Simulation summary

Calculations on BaPtAl2 in Cmcm with r²SCAN yield a cell volume per atom of 24 Å^3/atom.
With AM05, we obtain for silver substituting for gold in Au3Cu in Pm-3m (1 out of 24) (remark: doubtful: it includes the strain energy of another functional's geometry) a substitution energy E_sub of 0.0 eV.
Calculations on Mg8Cu5AuGe2 in C2/m with r²SCAN yield an average bond length from Au to its 8 closest atoms of 2.761 Å and an average bond length from Cu to its 8 closest atoms of 2.753 Å.
Calculations on a slab cut parallel to the (001) plane of Zr2ZnC (~9 Å thick, indexed on the ordered crystal's axes, outermost Zn replaced by Li) with PBEsol yield a mean density of states in a window of roughly ±0.2 eV centred on E_F of 0.836 states/eV per atom.
Calculations on the neutral carbon self-interstitial in ZrCoC in P-62m (calculated in a cell of 27 atoms) with BEEF-vdW yield a mean density of states in a window of roughly ±0.4 eV centred on E_F of 0.458 states/eV per atom, an electron spin polarization in an energy window around E_F of -25.67 %, a total magnetic moment per cell of 7.144 Bohr magnetons and a maximum local spin moment of 1.036 Bohr magnetons.
With PBEsol, we obtain for the (001) surface of Nb3MoRu in Cmcm (9.0 Å film) a WF of 4.5 eV.
With r²SCAN, we obtain for Ti6AlInO2 in Amm2 a mean density of states in a window of roughly ±0.4 eV centred on E_F of 0.598 states/eV per atom and a mixing energy relative to Ti3InO and Ti3AlO in the Cmcm structure of 3.906 meV/atom.
Calculations on germanium substituting for arsenic in BaTiAs2O8 in C2/m (1 out of 8) with PBEsol yield a computed highest occupied to lowest unoccupied eigenvalue gap of 0.000 eV.
Calculations on the (110) face of Fr2NiCl6 in Fm-3m (7.3-Å-thick slab) with PBEsol yield a specific surface energy of 0.1 J/m2.
Calculations on the neutral nitrogen vacancy (next to 2 Hf and 4 Zr) in Hf2Zr5NbN8 in P2/m (32-atom supercell, referenced to the pure elements) with r²SCAN+D3(BJ) (remark: doubtful: it includes the strain energy of another functional's geometry) yield an E_f of 3.8 eV.
With PBEsol, we obtain for Hf4C2AsTe in P-6m2 a mean density of states in a window of roughly ±0.2 eV centred on E_F of 0.296 states/eV per atom, a G_VRH of 113.0 GPa, a polycrystalline Young's modulus (Hill) of 277.3 GPa, an elastic tensor component C11 of 285.5 GPa, an elastic tensor component C12 of 90.94 GPa and an elastic tensor component C13 of 114.6 GPa.
With PET-MAD-S 1.6 (machine-learned potential), we obtain for InAlS2 in Ima2 a cell volume per atom of 24 Å^3/atom.
Calculations on the (100) face of potassium trisulfide (K2S3) in Cmc21 (7.2-Å-thick slab) with LDA yield a computed direct band gap of 1.652 eV.
With r²SCAN, we obtain for neutral silver on the palladium site in Mg4RhPd2Ag in R-3m (calculated in a cell of 32 atoms) a mean density of states in a window of roughly ±0.4 eV centred on E_F of 0.384 states/eV per atom.
With SevenNet-l3i5 (machine-learned potential), we obtain for SrAg2GeS4 in Pmn21 a ΔH_f of -0.7 eV per atom.
Calculations on PtCo2CuRu4 in P4mm with SevenNet-l3i5 (machine-learned potential) yield a cell volume per atom of 13 Å^3/atom.
Calculations on the (100) face of Y5AsSb4 in I4/mmm (8.6-Å-thick slab) with LDA (remark: doubtful: it includes the strain energy of another functional's geometry) yield a specific surface energy of 1.3 J/m2.
With PET-OMat-S (machine-learned potential), we obtain for Pt4MgGa5 in Cm a bulk elastic modulus of 122 GPa.
With r²SCAN, we obtain for TiAu8 in I4/mmm a ΔH_f of -0.1 eV per atom.
With HSEsol, we obtain for IrRh4 in R-3m a mean density of states in a window of roughly ±0.4 eV centred on E_F of 0.846 states/eV per atom.
Calculations on a sheet of TaMo4Se10 in P1 (1 layer) with rVV10 yield a mean density of states in a window of roughly ±0.2 eV centred on E_F of 0.469 states/eV per atom.
With r²SCAN+D4, we obtain for rubidium hydrosulfide (RbHS) in Cmcm (remark: doubtful: it includes the strain energy of another functional's geometry) a ΔH_f of -0.9 eV per atom. When RbHS (R-3m) is measured, the formation enthalpy is -62.4 kcal/mol (298 K).
With r²SCAN+rVV10, we obtain for CoNi5S8 in F-43m a mean density of states in a window of roughly ±0.4 eV centred on E_F of 0.529 states/eV per atom.
Calculations on a (010) film of MgNi5 (about 11 Å thick, with Au for the outermost Ni) with r²SCAN (remark: doubtful) yield a WF of 5.2 eV.